crystal  symmetry  system  method  remark  formation energy E_f [eV]
graphite (carbon)  P6_3/mmc, #194  neutral monovacancy (site 1 of 2), 48-site supercell, all Δμ = 0 relative to the elemental phases  r2SCAN+rVV10  doubtful: it includes the strain energy of another functional's geometry  8.4
LiIrGa2  I4/mmm, #139  neutral iridium vacancy, in-plane strain: +1.5% biaxial, plane: (001), cell size: 32 atoms, μi = μi(pure element)  SCAN  doubtful: it includes the strain energy of another functional's geometry  2.4
NbVO5  Cm, #8  neutral antisite niobium on the vanadium sublattice, 28-site supercell, all Δμ = 0 relative to the elemental phases  PBEsol  -  -1.2
HgZn3Se2Te2  Pmm2, #25  neutral zinc vacancy (site 3 of 3), 32-site supercell, all Δμ = 0 relative to the elemental phases  PBE+D3  doubtful: it includes the strain energy of another functional's geometry  2.3